Simulation summary

We ran r²SCAN+rVV10 on the reaction WF6 → WF5* + F* (dissociative adsorption) on adsorbate-free amorphous InGaZnO4 (calculated in a cell of 1.16 square nanometers) (remark: one patch of a glass that a learned potential made) and found that its vacuum-aligned highest occupied eigenvalue of the initial slab is -7.24 eV and its pre-reaction slab LUMO (vs. vacuum) is -5.32 eV. When an O atom (bonded to 4 In; 3.02 Å from the defect) at interstitial H (charge -1; as a hydroxyl; nearest metals Zn at 2.5 Å, Zn at 2.6 Å, Zn at 2.6 Å, Ga at 2.7 Å and In at 2.7 Å) in amorphous In-Ga-Zn oxide (In:Ga:Zn = 2:1:3) is calculated with HSE06 on r²SCAN geometries (remark: such values missed their lab check; a learned potential made the glass; it may ionize in a larger cell; metals trap two of the electrons, and in HSE06 such forms are almost never as stable as charge +1; the sign means little, as η is near 1), the ¹⁷O quadrupolar coupling constant C_Q is -1.90 MHz. We ran r²SCAN+rVV10 on a shorted capacitor of wurtzite Al0.67Sc0.33N (0001) on Pt(111) and under Zr-ended ZrN(111) (8 cation planes thick, ordered alloy with zigzag chains of the rarer cation, fcc Pt and rock-salt ZrN strained to fit the film, abrupt single-domain model, polarized toward the top interface, planes counted from the interface that the polarization points away from) (remark: not checked against measurements) and found that its average cation charge from Bader analysis in cation layer 7 is 2.23 e and its average cation charge from Bader analysis in cation layer 8 is 1.48 e. We ran r²SCAN+rVV10 on the etch step (*Ge)GeCl3 + Br(g) → *Ge• + GeBrCl3(g) (Br• breaking the last Ge-Ge back bond; once the site has reacted with 2 Cl2) on Cl-terminated Ge(100)-(2×1), one Cl per dimer atom (simulation cell with a 1.28 nm² cross-section parallel to the surface) (remark: includes the strain of a crowded layer) and found that its ΔZPE of activation from the adsorbed state is -0.01 eV. We ran LAK on r²SCAN geometries on a Ga atom (bonded to 4 O; 3.69 Å from the defect) at an O vacancy (charge +2; the missing O was bonded to 1 Ga and 2 Zn; nearest metals Zn at 2.5 Å, Zn at 2.5 Å, Ga at 2.8 Å, Ga at 3.1 Å and Ga at 3.4 Å) in amorphous Ga-Zn mixed oxide with a molar Ga-to-Zn ratio of 1:1 (remark: such values missed their lab check; a learned potential made the glass; includes a lasting rearrangement of the glass) and found that its ⁷¹Ga quadrupole coupling C_Q (eQV_zz/h) is -11.3 MHz. We ran r²SCAN on an O atom (bonded to 3 Ga; 2.86 Å from the defect) at an O vacancy (charge 0; the missing O was bonded to 3 Ga; nearest metals Ga at 1.6 Å, Ga at 1.6 Å, Ga at 2.7 Å, Ga at 3.1 Å and Ga at 3.6 Å) in amorphous Ga2O3 (remark: such values missed their lab check; a learned potential made the glass) and found that its ¹⁷O quadrupolar coupling constant C_Q is 6.08 MHz and its asymmetry ηQ of the quadrupole coupling tensor is 0.32. We ran DD-r²SCAN on the In_P defect in zincblende indium phosphide (total magnetic moment 3 μB for q = +1 and 2 μB for q = 0) (remark: such values missed their lab check) and found that its vertical photoluminescence energy for electron capture at charge +1 is 0.51 eV, its vertical defect-to-conduction-band transition energy, initial charge 0 is 1.03 eV, its vertical luminescence energy for valence-band hole capture, initial defect charge 0 is 0.45 eV and its vertical optical ionization energy, hole to the valence band, initial charge state +1 is 0.97 eV. When Ca/Ta co-substituted Pca2₁ Hf0.5Zr0.5O2 (Ca on 3.12% of cation sites, Ta on 6.25% of cation sites) (zero stress, one Zr15Hf14Ta2CaO64 special quasirandom structure (SQS)) is calculated with r²SCAN+rVV10 (remark: not checked against measurements), the calculated band-gap energy (counting any defect levels) is 4.16 eV. We ran RPBE//rev-vdW-DF2 on the reaction Si3H8* + Cl* → SiH3SiH2SiH2* + HCl* on Si-terminated Mo3Si(110) precovered with 8.9 Cl per nm² (1.35 nm² cell) (remark: not checked against measurements; the layer rearranges into a higher form than its reference, and a lower one may exist; the surface itself rearranges; an adsorbed state may be short-lived) and found that its ΔrE for separately adsorbed species is 0.42 eV. We ran r²SCAN on V_B-mediated Si_B diffusion in cubic boron arsenide (path: the lowest for long-range travel, charge -2) (remark: not checked against measurements) and found that its diffusion energy barrier is 3.70 eV, its ΔVm (> 0 if the migration barrier rises under compression) is 2.7 Å^3, its strain derivative of the migration barrier for biaxial strain in the (001) plane (tensile positive), minimum over orientations is -110 meV/%, its dE_m/dε for in-plane biaxial strain, (001) plane (ε > 0 in tension, max. over orientations) is 78 meV/%, its minimum strain derivative of the migration barrier over orientations, uniaxial stress along [110] (tensile strain positive) is -62 meV/% and its maximum strain derivative of the migration barrier over orientations, uniaxial stress along [110] (tensile strain positive) is 66 meV/%. We ran r²SCAN+rVV10//rev-vdW-DF2 on Ir(Me-amd)(CO)2 adsorbed on Ir(111) precovered with 6.2 CN per nm² (1.61 nm² cell, Me-amd: N,N'-dimethylacetamidinate) (remark: the same calculation in rev-vdW-DF2 missed its lab check on clean surfaces; the layer rearranges into a higher form than its reference, and a lower one may exist; the search may have missed a lower arrangement of the layer; it binds differently on the clean surface) and found that its coverage-induced change in adsorption energy from the clean surface (positive if weaker) is 0.26 eV. We ran HSE on H_i near the a-HfO2/a-SiO2 interface (site in a-HfO2 at 4.0 Å from interface no. 1, bound to 1 O in the +2 state and to 3 Hf in the -1 state) (remark: one site in one model; the glass itself may hold the carrier; not converged with the cell's size; this method missed its lab check; includes rebonding) and found that its vertical transition level relative to the a-HfO2 valence band maximum, q = +2 → +1 is 2.10 eV, its Franck-Condon relaxation energy in charge state +1 after the vertical transition from +2 is 2.01 eV and its mass-weighted displacement ΔQ between charge states +2 and +1 is 9.0 amu^½ Å. When a hydroxyl's O at interstitial H (charge -1; with two electrons trapped on metals) in amorphous In-Ga-Zn oxide (In:Ga:Zn = 4:1:1) is calculated with HSE06 on r²SCAN geometries (remark: such values missed their lab check; a learned potential made the glass; some sites may ionize in a larger cell; some sites aren't minima in HSE06; most sites include a lasting rearrangement of the glass; most sites are probably less stable than at charge +1), the mean magnitude of the ¹⁷O quadrupolar coupling constant C_Q over 30 sites is 5.51 MHz, the minimum magnitude of the ¹⁷O quadrupolar coupling constant C_Q over 30 sites is 2.78 MHz, the ¹⁷O C_Q magnitude (max of 30 sites) is 7.40 MHz, the standard deviation (1σ) of the magnitude of the ¹⁷O quadrupolar coupling constant C_Q over 30 sites is 1.18 MHz, the mean abs(C_Q) of ¹⁷O over 7 sites coordinated by 2 In is 5.35 MHz and the average absolute ¹⁷O quadrupole coupling constant C_Q for the 7 sites where O is bonded to 2 In and 1 Zn is 5.16 MHz. When the reaction Co(acac)3* → Co(CH3C(O)CHC(CH2)O)(acac)2* + H* on Co/Si-terminated CoSi(100) precovered with 3.8 I per nm² (1.56 nm² cell, acac: acetylacetonate) is calculated with rev-vdW-DF2 (remark: this method missed its lab check on clean surfaces' barriers; the search may have missed a lower arrangement of the layer), the Ea from the adsorbed reactant is 1.19 eV and the change in transition-state energy from the clean surface, with both energies relative to the gas is 1.29 eV. We ran one-shot HSE06 on r²SCAN+rVV10 orbitals and geometries on an unsupported 8-cation-layer (001) slab cleaved from ferroelectric o-Hf0.5Zr0.5O2 (Pca21) (c is the polar axis, cation planes alternate between Hf and Zr, top and bottom surfaces each gain 2 H2O per cell (26 Å²), face names follow the as-cut polarization) (remark: the same calculation in r2SCAN+rVV10 missed its lab check; the film left that phase as it relaxed, and what it became depends on the search; rough, as the bare film leaves this phase) and found that its ΔE per adsorbed H2O with respect to the clean film (negative when adsorption is favored) is -1.208 eV. When the Cu_Y defect in bixbyite yttrium oxide (charge -1, spin 1/2, on the Y site with 6 O at a mean 2.28 Å, about C1 symmetry, nucleus: Y with 6 O at 2.24 to 2.37 Å, 3.33 Å from the atom with the most spin) is calculated with PBEsol on HSE06 geometries, the local spin population from Voronoi analysis is -0.001 electrons. We ran r²SCAN on interstitial H near the interface of Al2O3 on 4H-SiC(0001) (0.4 Å into the amorphous Al2O3 from interface 2, the C face, (000-1), of 4H-SiC against Al2O3, bonded to 1 C at charge +1, bonded to 1 C at charge -1, Fermi level at the VBM of 4H-SiC, against H2 molecules) (remark: one site in one model; the H stays a proton, with its electrons on the stack's own atoms; not checked against measurements) and found that its E^f (q = 0) is 0.85 eV. We ran RPBE on an atom of silver in place of silicon at the coincidence boundary between Si-terminated (111) CoSi2 and Ta-terminated (0001) TaN of the WC structure type (area per solute 0.86 nm², supercell with 7:12 surface cells, rotation angle 10.9°, in-plane strains in TaN of -2.2% and -2.2%) (remark: the same calculation in r2SCAN missed its lab check; an idealized interface, with no sites tried inside the TaN; the conductor would break within itself first) and found that its Rice-Wang strengthening energy per solute atom (positive = strengthening, negative = embrittling), solute remaining on the CoSi2 surface is -0.47 eV. We ran r²SCAN+rVV10//rev-vdW-DF2 on AlH(CH3)2 on Al/Sc-terminated Al3Sc(111) with 5.2 preadsorbed I atoms/nm² (1.16 nm² of surface per periodic cell) (remark: the same calculation in rev-vdW-DF2 missed its lab check on clean surfaces; an adsorbed state may be short-lived) and found that its chemisorption or physisorption energy (negative if bound) is -1.29 eV. When C6H6* → CHCHCHCHCHCH* on Pt(111) is calculated with rev-vdW-DF2 (remark: this method missed its lab check), the Ea from the adsorbed reactant is 1.90 eV and the transition-state energy relative to the gas-phase reactant is -0.15 eV. When gaseous HfCpBr3 (name: tribromo(cyclopentadienyl)hafnium) is calculated with binary-encounter-Bethe (BEB) theory on G0W0 levels//ωB97X-D3(BJ) (remark: not checked against measurements), the σ_ion (total, electron impact, 10 eV) is 0.102 Å², the σ_ion (total, electron impact, 12 eV) is 1.71 Å², the σ_ion (total, electron impact, 15 eV) is 6.15 Å², the σ_ion (total, electron impact, 20 eV) is 13.0 Å², the σ_ion (total, electron impact, 30 eV) is 21.7 Å² and the σ_ion (total, electron impact, 50 eV) is 27.8 Å². When an O atom (bonded to 3 In and 1 Zn; 3.80 Å from the defect) at an O vacancy with one H 3.6 Å away (charge -1; as H on metal; the missing O was bonded to 3 In and 1 Ga; the metals nearest to the vacant site are Zn at 1.5 Å, Ga at 1.6 Å, In at 2.5 Å, Zn at 2.8 Å and Zn at 3.5 Å) in amorphous oxide with a metal composition of In:Ga:Zn = 3:1:2 is calculated with HSE06 on r²SCAN geometries (remark: such values missed their lab check; a learned potential made the glass; it may ionize in a larger cell; metals trap two of the electrons, and in HSE06 such forms are almost never as stable as charge +1), the ¹⁷O quadrupolar coupling constant C_Q is 1.23 MHz. When the P_i defect in ordered Mg0.125Zn0.875Se (space group F-43m) (alloy with an ordered atomic arrangement) is calculated with HSE, the closest phosphorus–zinc distance, charge state +1 is 2.25 Å, the closest phosphorus–selenium distance, charge state 0 is 2.19 Å and the closest phosphorus–selenium distance, charge state -1 is 2.24 Å. We ran r²SCAN on r²SCAN+rVV10 geometries on a cubic-derived (Fm-3m) HfO2 (111) film with 5 layers of metal ions and vacuum on both sides (HF coverage of 1 per 44 Å² on each side) (remark: not checked against measurements; the film left that phase as it relaxed, and what it became depends on the search) and found that its surface excess energy per unit area relative to the parent crystal and gaseous HF at 0 K, averaged over both sides is 0.114 J/m² and its ΔE vs. bulk m-phase (P21/c) and free HF at 0 K is 264.7 meV per cation.